Simulation summary

We ran DFT (r2SCAN) on rhombohedral BaHf(BO<sub>3</sub>)<sub>2</sub> in R-3c, rhombohedral and found that its hole self-trapping energy is 0.72 eV and its depth of the in-gap state of the self-trapped hole is 1.98 eV. We ran DFT (r2SCAN) on Si in Pnna and found that its computed minimum vertical gap between the valence and conduction bands is 1.44 eV. Measurements on Si (diamond, Fd-3m) find a smallest direct gap of 3.4 eV (approximate). When Al3RhO6 in Pc is calculated with DFT (r2SCAN), the ρ<sub>calc</sub> is 5.13 g/cm^3, the signed distance to the hull of all other phases (positive above) is 50 meV atom⁻¹ and the atomisation energy per atom is 5.99 eV atom⁻¹. When orthorhombic CuSO<sub>3</sub>F in Pbca, orthorhombic is calculated with HSE06+D3, the E<sub>f</sub> is -1.22 eV atom⁻¹. When monoclinic strontium scandium hafnium nitride SrScHf<sub>2</sub>N<sub>4</sub>(101) in C2/m, monoclinic is calculated with DFT (r2SCAN), the surface energy is 1.05 J m⁻². When BaBiO3 in P-1 is calculated with hybrid DFT (HSE06), the computed minimum vertical gap between the valence and conduction bands is 1.73 eV. We ran DFT (r2SCAN) on rhombohedral InAl(BO<sub>3</sub>)<sub>2</sub> in R-3, rhombohedral and found that its E<sub>f</sub> is -2.63 eV atom⁻¹. When orthorhombic Ta<sub>2</sub>Ni<sub>10</sub>PoTeSe<sub>2</sub> in Amm2, orthorhombic is calculated with r2SCAN+rVV10, the magnetic moment per atom is 0.00 μ_B/atom. We ran DFT (r2SCAN) on Hf3Pb2C2 in R-3m and found that its cell volume per atom is 18.6 Å³ per atom. We ran DFT (PBEsol) on the (311) surface of Zr7ReN8 in Fm-3m and found that its surface energy is 2.15 J m⁻². We ran derived from HSE06, and from the study of a defect (r2SCAN, against HSE06's band edges, with one trapped carrier's self-interaction removed) on a tin dopant on an antimony site (Sn<sub>Sb</sub>) in monoclinic CsSbSe<sub>2</sub> in C2/c, monoclinic and found that its depth of the dopant acceptor level from the nearest band edge is 1.23 eV. When zinc-blende AlP in F-43m is calculated with G0W0@r2SCAN, the computed E<sub>g</sub>^dir (G0W0+SOC) is 4.50 eV and the computed energy difference between the lowest direct and fundamental quasiparticle gaps (G₀W₀ including spin–orbit coupling) is 1.86 eV. When Mg3TeSe2 in Cmcm (carriers: holes) is calculated with HSE06 with spin-orbit coupling where it matters, at 300 K, the HSE06 density-of-states hole mass m<sub>dh</sub> is 1.23 m_0. When Zn2InSbTe2 in Imm2 is calculated with hybrid DFT (HSE06), the computed minimum vertical gap between the valence and conduction bands is 1.48 eV. When trigonal cesium scandium thorium sulfide CsSc<sub>3</sub>Th<sub>2</sub>S<sub>6</sub> in P-3m1, trigonal is calculated with DFT (r2SCAN), the shear modulus μ is 44 GPa and the tensile modulus is 112 GPa. We ran r2SCAN+rVV10 on monoclinic lanthanum bismuth palladium selenide La<sub>12</sub>Bi<sub>3</sub>PdSe<sub>8</sub> in C2/m, monoclinic and found that its E<sub>f</sub> is -1.88 eV atom⁻¹.